Calculations on Ca on Al's site next to Li on Al's site in wurtzite AlN in P63mc (charge -2, spin 1/2, about Cs symmetry, nucleus: N with 2 Al at 1.83 Å, 1 Li at 2.07 Å and 1 Ca at 2.16 Å, with the most spin) with r2SCAN on HSE06 geometries (remark: in a test radical the isotropic part was over 25% off the all-electron value) yield a ¹⁴N isotropic hyperfine coupling constant of 44.4 MHz and a ¹⁴N anisotropic hyperfine constant b (A∥ = a + 2b) of 35.1 MHz. With r2SCAN on HSE06 geometries, we obtain for a substitutional iron impurity at the gallium site paired with fluorine at an interstitial site in wurtzite gallium(III) nitride in P63mc (charge -1, spin 5/2, about Cs symmetry, nucleus: N with 3 Ga at 1.94 to 1.95 Å and 1 Fe at 1.98 Å, 1.98 Å from the atom with the most spin) (remark: in a test radical the isotropic part was over 25% off the all-electron value) a ¹⁴N isotropic hyperfine coupling constant of 5.36 MHz and a ¹⁴N anisotropic hyperfine constant b (A∥ = a + 2b) of 0.70 MHz. With DD-PBE0 on HSE06 geometries, we obtain for a substitutional carbon impurity at the nitrogen site paired with a substitutional silicon impurity at the boron site in hexagonal boron nitride (at the measured lattice, charge +1, spin 1/2, about Cs symmetry, nucleus: N with 3 B at 1.44 to 1.46 Å, 2.57 Å from the atom with the most spin, mean of 2 alike) a ¹⁴N isotropic hyperfine coupling constant of 0.85 MHz, a ¹⁴N anisotropic hyperfine constant b (A∥ = a + 2b) of 1.18 MHz, a ¹⁴N quadrupole coupling constant e²qQ/h of -0.41 MHz and a Voronoi atomic spin population ρ of 0.022 electrons. Calculations on a substitutional boron impurity at the silicon site paired with a nitrogen-on-oxygen antisite defect in orthorhombic disilicon dinitride oxide in Cmc21 (charge +1, spin 1/2, about C1 symmetry, nucleus: N with 1 N at 1.53 Å and 3 Si at 1.77 to 1.83 Å, 1.53 Å from the atom with the most spin) with PBEsol on HSE06 geometries yield a ¹⁴N isotropic hyperfine coupling constant of -2.37 MHz, a ¹⁴N anisotropic hyperfine constant b (A∥ = a + 2b) of 4.07 MHz, a ¹⁴N quadrupole coupling constant e²qQ/h of 3.36 MHz and a Voronoi atomic spin population ρ of 0.059 electrons. With DD-PBE0 on HSE06 geometries, we obtain for a substitutional lanthanum impurity at the zirconium site paired with a substitutional nitrogen impurity at the oxygen site in HZO in Pc (polar orthorhombic phase, Hf and Zr in alternate (001) planes, charge +1, spin 1/2, on the O site with 2 Hf and 2 Zr at a mean 2.19 Å, about C1 symmetry, nucleus: N with 1 O at 1.35 Å, 1 Hf at 2.14 Å, 1 Zr at 2.17 Å and 1 La at 2.67 Å, part of the defect and with the most spin) a ¹⁴N isotropic hyperfine coupling constant of 22.7 MHz, a ¹⁴N anisotropic hyperfine constant b (A∥ = a + 2b) of 35.1 MHz, a ¹⁴N quadrupole coupling constant e²qQ/h of -6.05 MHz and a Voronoi atomic spin population ρ of 0.657 electrons.